We ran binary-encounter-Bethe (BEB) theory on Hartree-Fock orbitals with an ωB97M-V threshold on gaseous Ga(NMe2)3 (name: tris(dimethylamido)gallium) (remark: this method missed its lab check) and found that its maximum total electron-impact ionization cross section is 26.3 Å².

We ran binary-encounter-Bethe (BEB) theory on G0W0 levels//ωB97X-D3(BJ) on gaseous TaCl5(thf) (name: pentachloro(tetrahydrofuran)tantalum) (remark: not checked against measurements) and found that its maximum total electron-impact ionization cross section is 34.2 Å² and its electron ionization (EI) cross-section peak energy is 71 eV.

We ran binary-encounter-Bethe (BEB) theory on G0W0 levels//ωB97X-D3(BJ) on gaseous ICl2 (name: iodine dichloride) (remark: this method missed its lab check) and found that its maximum total electron-impact ionization cross section is 12.3 Å².

We ran binary-encounter-Bethe (BEB) theory on G0W0 levels//ωB97X-D3(BJ) on gaseous TiCl3(NH3) (name: amminetrichlorotitanium) (remark: not checked against measurements) and found that its maximum total electron-impact ionization cross section is 17.4 Å² and its electron ionization (EI) cross-section peak energy is 70 eV.

When gaseous ZnMePh (name: methyl(phenyl)zinc) is calculated with binary-encounter-Bethe (BEB) theory on G0W0 levels//ωB97X-D3(BJ) (remark: this method missed its lab check), the maximum total electron-impact ionization cross section is 20.4 Å².

We ran binary-encounter-Bethe (BEB) theory on Hartree-Fock orbitals with an ωB97M-V threshold on gaseous Mg(SiMe3)2 (name: bis(trimethylsilyl)magnesium) (remark: this method missed its lab check) and found that its maximum total electron-impact ionization cross section is 28.4 Å².

When gaseous PdF(acac) (name: (acetylacetonato)fluoropalladium) is calculated with binary-encounter-Bethe (BEB) theory on G0W0 levels//ωB97X-D3(BJ) (remark: not checked against measurements), the maximum total electron-impact ionization cross section is 22.6 Å² and the electron ionization (EI) cross-section peak energy is 86 eV.

When gaseous GaMe2(NEt2) (name: (diethylamido)dimethylgallium) is calculated with binary-encounter-Bethe (BEB) theory on Hartree-Fock orbitals with an ωB97M-V threshold (remark: this method missed its lab check), the maximum total electron-impact ionization cross section is 22.0 Å².

We ran binary-encounter-Bethe (BEB) theory on Hartree-Fock orbitals with an ωB97M-V threshold on gaseous AlH2(NH3) (name: amminedihydridoaluminium) (remark: this method missed its lab check) and found that its maximum total electron-impact ionization cross section is 7.96 Å².

When gaseous PH2(vinyl) (name: vinylphosphine) is calculated with binary-encounter-Bethe (BEB) theory on Hartree-Fock orbitals with an ωB97M-V threshold (remark: this method missed its lab check), the maximum total electron-impact ionization cross section is 9.15 Å².

When gaseous SiEt3 (name: triethylsilicon) is calculated with binary-encounter-Bethe (BEB) theory on Hartree-Fock orbitals with an ωB97M-V threshold (remark: this method missed its lab check), the maximum total electron-impact ionization cross section is 20.2 Å².

We ran binary-encounter-Bethe (BEB) theory on G0W0 levels//ωB97X-D3(BJ) on gaseous CHF3 (name: trifluoromethane) (remark: this method missed its lab check) and found that its maximum total electron-impact ionization cross section is 5.38 Å².

We ran binary-encounter-Bethe (BEB) theory on G0W0 levels//ωB97X-D3(BJ) on gaseous SiCl(SH) (name: chloro(sulfanyl)silicon) (remark: this method missed its lab check) and found that its maximum total electron-impact ionization cross section is 11.3 Å².

We ran binary-encounter-Bethe (BEB) theory on G0W0 levels//ωB97X-D3(BJ) on gaseous MoCp(OH) (name: (cyclopentadienyl)(hydroxo)molybdenum) (remark: not checked against measurements) and found that its maximum total electron-impact ionization cross section is 21.5 Å² and its electron ionization (EI) cross-section peak energy is 70 eV.

When gaseous SiHMeCl2 (name: dichloro(methyl)silane) is calculated with binary-encounter-Bethe (BEB) theory on Hartree-Fock orbitals with an ωB97M-V threshold (remark: this method missed its lab check), the maximum total electron-impact ionization cross section is 12.0 Å².

When gaseous Al(O)Me (name: methyloxoaluminium) is calculated with binary-encounter-Bethe (BEB) theory on Hartree-Fock orbitals with an ωB97M-V threshold (remark: this method missed its lab check), the maximum total electron-impact ionization cross section is 7.87 Å².

When gaseous ZnMe2(NMe3) (name: dimethyl(trimethylamine)zinc) is calculated with binary-encounter-Bethe (BEB) theory on Hartree-Fock orbitals with an ωB97M-V threshold (remark: this method missed its lab check), the maximum total electron-impact ionization cross section is 19.3 Å².

We ran binary-encounter-Bethe (BEB) theory on Hartree-Fock orbitals with an ωB97M-V threshold on gaseous SbF2 (name: antimony difluoride) (remark: this method missed its lab check) and found that its maximum total electron-impact ionization cross section is 5.52 Å².

When gaseous POI (name: iodooxophosphorus) is calculated with binary-encounter-Bethe (BEB) theory on Hartree-Fock orbitals with an ωB97M-V threshold (remark: this method missed its lab check), the maximum total electron-impact ionization cross section is 9.14 Å².

When gaseous SiH3(OMe) (name: methoxysilane) is calculated with binary-encounter-Bethe (BEB) theory on Hartree-Fock orbitals with an ωB97M-V threshold (remark: this method missed its lab check), the maximum total electron-impact ionization cross section is 8.19 Å².

We ran binary-encounter-Bethe (BEB) theory on G0W0 levels//ωB97X-D3(BJ) on gaseous InMe3(NMe3) (name: trimethyl(trimethylamine)indium) (remark: this method missed its lab check) and found that its maximum total electron-impact ionization cross section is 26.5 Å².

We ran binary-encounter-Bethe (BEB) theory on G0W0 levels//ωB97X-D3(BJ) on gaseous HC3N (name: cyanoacetylene) (remark: this method missed its lab check) and found that its maximum total electron-impact ionization cross section is 7.00 Å².

We ran binary-encounter-Bethe (BEB) theory on G0W0 levels//ωB97X-D3(BJ) on gaseous GaMe2(OH2) (name: aquadimethylgallium) (remark: this method missed its lab check) and found that its maximum total electron-impact ionization cross section is 13.2 Å².

We ran binary-encounter-Bethe (BEB) theory on Hartree-Fock orbitals with an ωB97M-V threshold on gaseous SnBr3I (name: tribromoiodotin) (remark: this method missed its lab check) and found that its maximum total electron-impact ionization cross section is 19.7 Å².